Simulation summary

Within HISS, A15 V₃Sb (remark: without LO-TO splitting) is found to have a maximum zone-center phonon frequency (no LO-TO splitting) of 294 cm-1.